formula & space group & case & functional & remark & result & lab value \\
\hline
Fe$_{3}$Co$_{4}$NiB$_{4}$ & Cmm2 & neutral iron on the cobalt site (Fe$_\text{Co}$) (next to 4 B, 3 Co, 5 Fe and 3 Ni), 36-atom simulation cell, with respect to the elemental phases & DFT (r2SCAN) & - & energy of formation -0.05 eV & - \\
ZrSiO$_{4}$ & I4$_{1}$/amd & - & TASK & - & computed width of the largest electronic gap close to E$_{F}$ 5.984 eV; computed energy of the lowest unoccupied state relative to the highest occupied state 5.984 eV & band gap 6.5 eV (body-centred tetragonal, approximate) \\
MgGaAlO$_{4}$ & C2/m & tin replacing gallium (Sn$_\text{Ga}$), 1 out of 6 & DFT (r2SCAN) & - & energy of substitution 3.89 eV & - \\
(110)-oriented NiBiO$_{4}$ surface & I4$_{1}$md & 7.1 Å thin film & DFT (r2SCAN) & - & total magnetic moment per atom 0.17 μB per atom & - \\
(11$\bar{2}$0)-oriented KICl$_{2}$ surface & P6$_{3}$/mmc & 7.5 Å thin film & DFT (LDA) & - & E$_{vac}$ − E$_{VBM}$ 5.55 eV & - \\
(010)-oriented InAl$_{3}$P$_{3}$As surface & Cm & 4.0 Å thin film & r2SCAN+D3(BJ)-ATM & - & computed minimum direct band gap 2.560 eV & - \\
CsK$_{4}$H$_{5}$ & C2/m & - & hybrid DFT (HSE06) & - & computed band gap E$_{g}$ 3.91 eV & - \\
Ba$_{2}$Pd$_{3}$AgSb$_{4}$ & P$\bar{4}$m2 & neutral antimony vacancy (V$_\text{Sb}$) (site 1 of 3), supercell of 30 atoms & DFT-PBEsol & - & average DOS within approximately ±0.4 eV of the Fermi level 0.452 states/eV per atom & - \\
HfRh$_{4}$Zn$_{2}$Si & P4/mmm & - & r2SCAN+D3(BJ) & - & average DOS within approximately ±0.4 eV of the Fermi level 0.227 states/eV per atom & - \\
Ca2BN2F & Pnma & Ni substituting for B, 1 in 8 & hybrid DFT (HSE06) & - & computed width of the largest electronic gap close to E$_{F}$ 1.482 eV; computed energy of the lowest unoccupied state relative to the highest occupied state 1.482 eV; net spin magnetic moment per cell 1 μ_B; largest on-site spin moment 0.927 μ_B & - \\
(110)-oriented Fe$_{5}$WSi$_{4}$ surface & P4/mmm & 5.8 Å thin film & hybrid DFT (HSE06) & - & average DOS within approximately ±0.2 eV of the Fermi level 0.328 states/eV per atom & - \\
Mg$_{2}$BrI$_{3}$ & Pm & 2D sheet, 2L & HSE06+D3 & doubtful & electron effective mass 0.40 m₀ & - \\
Ga2TeS & P-3m1 & sheet, 4 layers & HSE06+D3 & - & computed band gap E$_{g}$ 1.54 eV & - \\
NiZnGa & Pmmm & - & DFT (r2SCAN) & - & lattice constant a 2.591 Å; b-axis length 4.064 Å; cell length c 4.207 Å & - \\
NiAlCu$_{3}$ & Cm & - & hybrid DFT (HSE06) & - & computed band gap E$_{g}$ 0.00 eV & - \\
TlP$_{5}$ & Pmc2$_{1}$ & - & DFT-PBEsol & - & heat of formation -0.02 eV per atom & - \\
(11$\bar{2}$0)-oriented CaPb$_{2}$Te$_{3}$ surface & P$\bar{3}$m1 & 11.3 Å thin film & HISS & - & computed minimum direct band gap 1.391 eV & - \\
Cd$_{2}$STe & I$\bar{4}$2d & neutral tellurium on the sulfur site (Te$_\text{S}$), supercell of 40 atoms & SOGGA & - & computed width of the largest electronic gap close to E$_{F}$ 0.638 eV; computed energy of the lowest unoccupied state relative to the highest occupied state 0.638 eV & - \\
Sc$_{4}$Zr$_{5}$ & I4/mmm & - & DFT (r2SCAN) & - & V/N 23.8 Å^3/atom & - \\
Cs2LiPO4 & Cmc21 & Pt substituting for Li, 1 in 4 & r2SCAN+D3(BJ)-ATM & doubtful: it includes the strain energy of another functional's geometry & energy of substitution 6.00 eV & - \\
VRuAg$_{2}$ & P4/nmm & - & r2SCAN+SOC & - & average DOS within approximately ±0.2 eV of the Fermi level 0.492 states/eV per atom & - \\
PdPS & P213 & neutral Pd-on-S antisite, 24-atom cell & hybrid DFT (HSE06) & - & average DOS within approximately ±0.4 eV of the Fermi level 0.354 states/eV per atom & - \\
RuCuAl$_{4}$ & - & slab model of the (100) surface, approximately 12 Å thick, with Ni on the outermost Al sites & HISS & - & average DOS within approximately ±0.2 eV of the Fermi level 0.328 states/eV per atom & - \\
Sc$_{2}$Pd$_{8}$Te & P4/mmm & selenium replacing tellurium (Se$_\text{Te}$), 1 out of 4 & TM & - & average DOS within approximately ±0.4 eV of the Fermi level 0.322 states/eV per atom & - \\
SnGe$_{2}$Te$_{3}$ & P2$_{1}$/m & - & vdW-DF-cx & doubtful: it includes the strain energy of another functional's geometry & heat of formation -0.12 eV per atom & - \\
Ba$_{3}$Ag$_{4}$In$_{2}$ & C2/m & - & PET-MAD-S 1.6 (machine-learned potential) & - & Θ$_{D}$ (elastic) 159.1 K & - \\
(010)-oriented Cs$_{2}$AgNbS$_{4}$ surface & Fddd & 10.6 Å thin film & hybrid DFT (HSE06) & - & EA 2.81 eV & - \\
SrNi$_{3}$Si$_{2}$ & P6$_{3}$/mmc & neutral silicon vacancy (V$_\text{Si}$), supercell of 36 atoms & hybrid DFT (HSE06) & - & average DOS within approximately ±0.4 eV of the Fermi level 0.362 states/eV per atom & - \\
Sc$_{8}$C$_{3}$O & R$\bar{3}$m & neutral carbon self-interstitial (C$_\text{i}$), supercell of 48 atoms & DFT (r2SCAN) & - & average DOS within approximately ±0.4 eV of the Fermi level 0.535 states/eV per atom & - \\
SrCaScCuO$_{6}$ & F$\bar{4}$3m & - & DFT (r2SCAN) & - & average DOS within approximately ±0.4 eV of the Fermi level 0.415 states/eV per atom & - \\
(10$\bar{1}$0)-oriented Ta$_{2}$C surface & P$\bar{3}$1m & 17.1 Å thin film & SG4 & doubtful: it includes the strain energy of another functional's geometry & γ$_{surf}$ 3.72 J/m2 & - \\
GeSnSeTe & Cm & - & PBE0 & doubtful: the result may have an error that comes from the set-up or the analysis & computed band gap E$_{g}$ 1.03 eV & - \\